First-principles data

compound, space group, method, result
C4H4BrN2NaO3, C2/c, r2SCAN+rVV10, hydrogen 1s occupation number per atom 0.6; occupied H 1s band center relative to the valence band maximum -6.53 eV; bromine 4p occupation number per atom 5.7; occupied Br 4p band center relative to the valence band maximum -0.49 eV
(NH4)2C8O4F4, C2/m, r2SCAN+rVV10, nitrogen 2p occupation number per atom 4.2; occupied N 2p band center relative to the valence band maximum -7.13 eV; fluorine 2p occupation number per atom 5.3; occupied F 2p band center relative to the valence band maximum -5.86 eV
Y6RhZn5, Cmmm, r2SCAN, yttrium 4d occupation number per atom 2.4; occupied Y 4d band center relative to the Fermi level -1.87 eV; rhodium 4d occupation number per atom 8.4; occupied Rh 4d band center relative to the Fermi level -2.44 eV; zinc 3d occupation number per atom 9.9; occupied Zn 3d band center relative to the Fermi level -7.26 eV
SrHgCl6, P-1, r2SCAN+rVV10, mercury 5d occupation number per atom 9.9; occupied Hg 5d band center relative to the valence band maximum -5.17 eV; chlorine 3p occupation number per atom 5.4; occupied Cl 3p band center relative to the valence band maximum -1.74 eV
BaMgSi2, Pnma, r2SCAN, barium 5p occupation number per atom 6.0; occupied Ba 5p band center relative to the Fermi level -13.71 eV; silicon 3p occupation number per atom 3.6; occupied Si 3p band center relative to the Fermi level -2.86 eV
SrGaSn, P63/mmc, r2SCAN, gallium 4s occupation number per atom 1.3; occupied Ga 4s band center relative to the Fermi level -6.75 eV; gallium 4p occupation number per atom 2.4; occupied Ga 4p band center relative to the Fermi level -3.06 eV; tin 5s occupation number per atom 1.4; occupied Sn 5s band center relative to the Fermi level -7.76 eV
SrIrO4, Cmc21, r2SCAN, iridium 5d occupation number per atom 6.1; occupied Ir 5d band center relative to the valence band maximum -5.19 eV; oxygen 2p occupation number per atom 4.9; occupied O 2p band center relative to the valence band maximum -3.14 eV
SrLaPd5Ge2, P4/mmm, r2SCAN, lanthanum 5d occupation number per atom 1.9; occupied La 5d band center relative to the Fermi level -2.80 eV; lanthanum 4f occupation number per atom 0.2; occupied La 4f band center relative to the Fermi level -2.16 eV; palladium 4d occupation number per atom 9.4; occupied Pd 4d band center relative to the Fermi level -2.97 eV
Sr3Ir2H12, P-3m1, r2SCAN, iridium 5d occupation number per atom 8.2; occupied Ir 5d band center relative to the valence band maximum -1.11 eV; hydrogen 1s occupation number per atom 1.3; occupied H 1s band center relative to the valence band maximum -2.22 eV
CuCr2O4, I41/amd, r2SCAN+U, copper 3d occupation number per atom 9.3; occupied Cu 3d band center relative to the valence band maximum -2.16 eV; chromium 3d occupation number per atom 4.1; occupied Cr 3d band center relative to the valence band maximum -2.71 eV; oxygen 2p occupation number per atom 5.0; occupied O 2p band center relative to the valence band maximum -4.30 eV
LuPu2O4, Fd-3m, r2SCAN+U, lutetium 5d occupation number per atom 1.3; occupied Lu 5d band center relative to the Fermi level -5.48 eV; lutetium 4f occupation number per atom 14; occupied Lu 4f band center relative to the Fermi level -5.10 eV; plutonium 6d occupation number per atom 1.2; occupied Pu 6d band center relative to the Fermi level -5.10 eV
Ba3Sr2Pd, Immm, r2SCAN, barium 5p occupation number per atom 6.0; occupied Ba 5p band center relative to the Fermi level -14.44 eV; palladium 4d occupation number per atom 9.7; occupied Pd 4d band center relative to the Fermi level -3.03 eV
SrAgAu10, Pmmm, r2SCAN, silver 4d occupation number per atom 9.9; occupied Ag 4d band center relative to the Fermi level -3.95 eV; gold 5d occupation number per atom 9.8; occupied Au 5d band center relative to the Fermi level -4.42 eV
Sr2Pt6GeAs, C2/m, r2SCAN, arsenic 4s occupation number per atom 1.6; occupied As 4s band center relative to the Fermi level -12.61 eV; arsenic 4p occupation number per atom 3.7; occupied As 4p band center relative to the Fermi level -4.93 eV
FeNi12Sn3, P4/mmm, r2SCAN, iron 3d occupation number per atom 6.5; occupied Fe 3d band center relative to the Fermi level -3.71 eV; nickel 3d occupation number per atom 8.9; occupied Ni 3d band center relative to the Fermi level -1.94 eV; tin 5s occupation number per atom 1.5; occupied Sn 5s band center relative to the Fermi level -8.58 eV
Sc8Mg, Fmmm, r2SCAN, scandium 3d occupation number per atom 1.9; occupied Sc 3d band center relative to the Fermi level -0.88 eV
SrCu4P2, R-3m, r2SCAN, copper 3d occupation number per atom 9.8; occupied Cu 3d band center relative to the Fermi level -3.39 eV; phosphorus 3p occupation number per atom 4.5; occupied P 3p band center relative to the Fermi level -4.02 eV
KEu2I5, P21/c, r2SCAN+rVV10, potassium 3p occupation number per atom 6.0; occupied K 3p band center relative to the valence band maximum -15.46 eV; europium 5d occupation number per atom 1.3; europium 4f occupation number per atom 7.0; occupied Eu 4f band center relative to the valence band maximum -0.21 eV; iodine 5p occupation number per atom 5.4
In2MoO4(TeO3)2, P21/c, r2SCAN+rVV10, tellurium 5s occupation number per atom 1.4; occupied Te 5s band center relative to the valence band maximum -7.98 eV; tellurium 5p occupation number per atom 1.8; occupied Te 5p band center relative to the valence band maximum -4.30 eV; oxygen 2p occupation number per atom 4.9; occupied O 2p band center relative to the valence band maximum -2.75 eV
C2H14F4N2O2V, P-1, r2SCAN+U+rVV10, nitrogen 2p occupation number per atom 3.7; occupied N 2p band center relative to the valence band maximum -8.19 eV; hydrogen 1s occupation number per atom 0.5; occupied H 1s band center relative to the valence band maximum -6.92 eV; vanadium 3d occupation number per atom 2.9; occupied V 3d band center relative to the valence band maximum -3.21 eV
CaAg2RuF8, P2/m, r2SCAN, silver 4d occupation number per atom 9.9; occupied Ag 4d band center relative to the valence band maximum -1.10 eV; ruthenium 4d occupation number per atom 5.6; occupied Ru 4d band center relative to the valence band maximum -3.65 eV; fluorine 2p occupation number per atom 5.6; occupied F 2p band center relative to the valence band maximum -4.47 eV
CaCuRhF6, P42nm, r2SCAN, copper 3d occupation number per atom 9.7; occupied Cu 3d band center relative to the valence band maximum -0.55 eV; rhodium 4d occupation number per atom 7.2; occupied Rh 4d band center relative to the valence band maximum -2.92 eV; fluorine 2p occupation number per atom 5.7; occupied F 2p band center relative to the valence band maximum -6.08 eV
Y2Ga7, P-3m1, r2SCAN, yttrium 4d occupation number per atom 2.1; occupied Y 4d band center relative to the Fermi level -2.61 eV; gallium 4s occupation number per atom 1.0; occupied Ga 4s band center relative to the Fermi level -6.66 eV; gallium 4p occupation number per atom 2.1; occupied Ga 4p band center relative to the Fermi level -3.88 eV
GdNi5Si3, Pnma, r2SCAN, gadolinium 5d occupation number per atom 2.5; occupied Gd 5d band center relative to the Fermi level -3.16 eV; gadolinium 4f occupation number per atom 7.1; occupied Gd 4f band center relative to the Fermi level -4.73 eV; nickel 3d occupation number per atom 8.9; occupied Ni 3d band center relative to the Fermi level -2.35 eV
Ta5Ge3B, P63/mcm, r2SCAN, tantalum 5d occupation number per atom 4.1; occupied Ta 5d band center relative to the Fermi level -3.31 eV; germanium 4s occupation number per atom 1.2; occupied Ge 4s band center relative to the Fermi level -10.25 eV; germanium 4p occupation number per atom 2.9; occupied Ge 4p band center relative to the Fermi level -4.45 eV
Y2Pd3AuSi4, P-4m2, r2SCAN, yttrium 4d occupation number per atom 2.2; occupied Y 4d band center relative to the Fermi level -2.63 eV; palladium 4d occupation number per atom 9.2; occupied Pd 4d band center relative to the Fermi level -4.38 eV; gold 5d occupation number per atom 9.5; occupied Au 5d band center relative to the Fermi level -5.76 eV
KTlV2O6, C2/c, r2SCAN, potassium 3p occupation number per atom 6.0; occupied K 3p band center relative to the valence band maximum -11.64 eV; thallium 6s occupation number per atom 1.8; occupied Tl 6s band center relative to the valence band maximum -2.39 eV; thallium 6p occupation number per atom 0.5; occupied Tl 6p band center relative to the valence band maximum -3.04 eV
Y3ZnGa3Ge2, P-62m, r2SCAN, yttrium 4d occupation number per atom 2.2; occupied Y 4d band center relative to the Fermi level -2.72 eV; zinc 3d occupation number per atom 9.9; occupied Zn 3d band center relative to the Fermi level -8.15 eV; gallium 4s occupation number per atom 1.2; occupied Ga 4s band center relative to the Fermi level -6.62 eV
HfPtGa2, Cmcm, r2SCAN, gallium 4p occupation number per atom 2.4; occupied Ga 4p band center relative to the Fermi level -4.40 eV
Cu2InAl3, P-4m2, r2SCAN, aluminum 3p occupation number per atom 2.2; occupied Al 3p band center relative to the Fermi level -3.51 eV
SnAsN, P21/c, r2SCAN+rVV10, tin 5s occupation number per atom 1.6; occupied Sn 5s band center relative to the Fermi level -6.82 eV; tin 5p occupation number per atom 2.0; occupied Sn 5p band center relative to the Fermi level -3.83 eV; arsenic 4s occupation number per atom 1.7; occupied As 4s band center relative to the Fermi level -10.50 eV
La2Rh3CuSn4, P-4m2, r2SCAN, copper 3d occupation number per atom 9.7; occupied Cu 3d band center relative to the Fermi level -3.18 eV; tin 5s occupation number per atom 1.3; occupied Sn 5s band center relative to the Fermi level -7.79 eV; tin 5p occupation number per atom 2.7; occupied Sn 5p band center relative to the Fermi level -2.90 eV